r2SCAN + SOC predicts that hole-type charge carriers in ErBi2O4Cl (space group P4/mmm) has a Seebeck coefficient S at T = 300 K and doping concentration 1e+18 cm⁻³ of 578 μV K⁻¹, a Seebeck coefficient S at T = 300 K and doping concentration 1e+19 cm⁻³ of 381 μV K⁻¹, a Seebeck coefficient S at T = 300 K and doping concentration 1e+20 cm⁻³ of 194 μV K⁻¹ and a Seebeck coefficient S at T = 300 K and doping concentration 1e+21 cm⁻³ of 79 μV K⁻¹.
r2SCAN + SOC gives hole-type charge carriers in BiInS3 (space group Pnma) a Seebeck coefficient S at T = 300 K and doping concentration 1e+18 cm⁻³ of 660 μV K⁻¹, a Seebeck coefficient S at T = 300 K and doping concentration 1e+19 cm⁻³ of 463 μV K⁻¹, a Seebeck coefficient S at T = 300 K and doping concentration 1e+20 cm⁻³ of 275 μV K⁻¹ and a Seebeck coefficient S at T = 300 K and doping concentration 1e+21 cm⁻³ of 122 μV K⁻¹.
r2SCAN + SOC predicts that electrons in Ba2CaWO6 (space group C2/m) has a Seebeck coefficient S at T = 300 K and doping concentration 1e+18 cm⁻³ of -596 μV K⁻¹, a Seebeck coefficient S at T = 300 K and doping concentration 1e+19 cm⁻³ of -399 μV K⁻¹, a Seebeck coefficient S at T = 300 K and doping concentration 1e+20 cm⁻³ of -212 μV K⁻¹ and a Seebeck coefficient S at T = 300 K and doping concentration 1e+21 cm⁻³ of -72 μV K⁻¹.
r2SCAN + SOC predicts that holes in BiGaSe3 (space group Ama2) (remark: The undoped crystal's own electrons and holes change the coefficient by 10 μV/K or more up to 10¹⁸ per cm³ at 900 K, and the second set's often at heavier doping and lower temperature too. Those values hang on the gap, and on giving electrons and holes the same relaxation time. r2SCAN usually makes a gap too narrow. HSE06 gives these bands a gap of 1.48 eV) has a Seebeck coefficient S at T = 300 K and doping concentration 1e+18 cm⁻³ of 579 μV K⁻¹, a Seebeck coefficient S at T = 300 K and doping concentration 1e+19 cm⁻³ of 384 μV K⁻¹, a Seebeck coefficient S at T = 300 K and doping concentration 1e+20 cm⁻³ of 213 μV K⁻¹ and a Seebeck coefficient S at T = 300 K and doping concentration 1e+21 cm⁻³ of 78 μV K⁻¹.